Cu₆OF₁₁ (P1); DFT (r2SCAN); Cu 3d electron count per atom (filled states) 9.1; band center ε_3d − E_VBM of occupied Cu states -2.33 eV; O 2p electron count per atom (filled states) 4.9; band center ε_2p − E_VBM of occupied O states -2.96 eV; F 2p electron count per atom (filled states) 5.7; band center ε_2p − E_VBM of occupied F states -4.51 eV
LaNi₂Ag₃ (P6/mmm); DFT (r2SCAN); ⟨q_Bader⟩(La) 1.52 e; ⟨q_Bader⟩(Ni) -0.25 e; ⟨q_Bader⟩(Ag) -0.34 e